{"compound": "NpSe4Br6", "space_group": "P-1", "method": "r²SCAN+rVV10", "magnetic moment [μB per atom]": 0.27}
{"compound": "tetragonal Ba2LuO4", "space_group": "I4/mmm", "method": "r2SCAN", "magnetic moment [μB per atom]": 0.14}
{"compound": "double perovskite Ba2MnMoO6", "space_group": "Fm-3m", "method": "r²SCAN+U", "magnetic moment [μB per atom]": 0.00}
{"compound": "hexagonal Cr4AlC2P", "space_group": "P-6m2", "method": "r2SCAN", "magnetic moment [μB per atom]": 0.00}
{"compound": "tetragonal Y3Mg2Ag", "space_group": "P4/mmm", "method": "r2SCAN", "magnetic moment [μB per atom]": 0.04}
{"compound": "BaNiCr2O8", "space_group": "R-3", "method": "r²SCAN+U", "magnetic moment [μB per atom]": 0.17}
{"compound": "monoclinic K3La2PuS6", "space_group": "C2/m", "method": "r²SCAN+rVV10", "magnetic moment [μB per atom]": 0.42}
{"compound": "orthorhombic RaCoO2Cl", "space_group": "Cmcm", "method": "r²SCAN+U", "magnetic moment [μB per atom]": 0.00}
{"compound": "rhombohedral Rb4LaCe3Te8", "space_group": "R-3m", "method": "r²SCAN+rVV10", "magnetic moment [μB per atom]": 0.06}
{"compound": "monoclinic Na3BeO3", "space_group": "P2_1/c", "method": "r2SCAN", "magnetic moment [μB per atom]": 0.14}
{"compound": "monoclinic Sr3CaU2N6", "space_group": "C2/m", "method": "r2SCAN", "magnetic moment [μB per atom]": 0.00}
{"compound": "rhombohedral Tl3Sc3PaSe8", "space_group": "R-3m", "method": "r²SCAN+rVV10", "magnetic moment [μB per atom]": 0.00}
{"compound": "rhombohedral Li3In3RhO8", "space_group": "R-3m", "method": "r2SCAN", "magnetic moment [μB per atom]": 0.07}
{"compound": "monoclinic K3NpSi2O8", "space_group": "C2/m", "method": "r2SCAN", "magnetic moment [μB per atom]": 0.14}
{"compound": "monoclinic SrCuP2O7", "space_group": "P2_1/c", "method": "r2SCAN", "magnetic moment [μB per atom]": 0.00}
{"compound": "orthorhombic Co3V2O8", "space_group": "Cmc2_1", "method": "r²SCAN+U", "magnetic moment [μB per atom]": 0.69}
{"compound": "HfTiZn4", "space_group": "F-43m", "method": "r2SCAN", "magnetic moment [μB per atom]": 0.41}
{"compound": "monoclinic AgPuRuO6", "space_group": "C2/c", "method": "r²SCAN+U", "magnetic moment [μB per atom]": 0.00}
{"compound": "orthorhombic TaCrB3", "space_group": "Cmcm", "method": "r2SCAN", "magnetic moment [μB per atom]": 0.00}
{"compound": "hexagonal Nb2Mn3Rh", "space_group": "P6_3/mmc", "method": "r2SCAN", "magnetic moment [μB per atom]": 0.00}
{"compound": "tetragonal K2ReI2Cl4", "space_group": "I4/mmm", "method": "r²SCAN+rVV10", "magnetic moment [μB per atom]": 0.00}
{"compound": "hexagonal CsCeTeS", "space_group": "P-6m2", "method": "r²SCAN+rVV10", "magnetic moment [μB per atom]": 0.00}
{"compound": "Cs3Ag2PuBr9", "space_group": "P-3m1", "method": "r²SCAN+U", "magnetic moment [μB per atom]": 0.27}
{"compound": "orthorhombic MgCrN2", "space_group": "Pna2_1", "method": "r2SCAN", "magnetic moment [μB per atom]": 0.50}
{"compound": "rhombohedral Rb2TlNi3F12", "space_group": "R-3m", "method": "r²SCAN+U", "magnetic moment [μB per atom]": 0.00}
{"compound": "Mn2RhSi", "space_group": "F-43m", "method": "r2SCAN", "magnetic moment [μB per atom]": 0.00}
{"compound": "Ti6RhAu", "space_group": "Pm-3", "method": "r2SCAN", "magnetic moment [μB per atom]": 0.13}
{"compound": "orthorhombic La3Zn4In4", "space_group": "Immm", "method": "r2SCAN", "magnetic moment [μB per atom]": 0.05}
{"compound": "orthorhombic FeAl4O7", "space_group": "Cmcm", "method": "r²SCAN+U", "magnetic moment [μB per atom]": 0.00}
{"compound": "rhombohedral K4NiBr6", "space_group": "R-3c", "method": "r²SCAN+U+rVV10", "magnetic moment [μB per atom]": 0.18}
{"compound": "monoclinic NpPu2F8", "space_group": "C2/m", "method": "r2SCAN", "magnetic moment [μB per atom]": 1.36}
{"compound": "tetragonal La3ZrZn4", "space_group": "P4/mmm", "method": "r2SCAN", "magnetic moment [μB per atom]": 0.00}